Ga-1212 (Sr₂PrCu₂GaO₇)
functional: r2SCAN meta-GGA
shortest Ga–O distance: 1.83 angstrom
shortest Cu–O distance: 1.94 angstrom
shortest Sr–O distance: 2.47 angstrom
shortest Pr–O distance: 2.48 angstrom

RbLi(NH₂)₂ (Pnma)
functional: r2SCAN+rVV10
shortest N–H distance: 1.02 angstrom
shortest Li–N distance: 2.04 angstrom
shortest Rb–N distance: 2.92 angstrom

InGa₄Sb₅ (R3m), hole transport
functional: HSE06+SOC
Seebeck coefficient α for a doping density of 1e+18/cm³ at 300 K: 324 μV/K
Seebeck coefficient α for a doping density of 1e+19/cm³ at 300 K: 155 μV/K
Seebeck coefficient α for a doping density of 1e+20/cm³ at 300 K: 51 μV/K

MgCd4S5 (R3m), holes
functional: r2SCAN+SOC
maximum S²σ/τ at 300 K: 6.4 ×10¹⁰ W/(m K² s)
maximum S²σ/τ at 600 K: 21 ×10¹⁰ W/(m K² s)
maximum S²σ/τ at 900 K: 40 ×10¹⁰ W/(m K² s)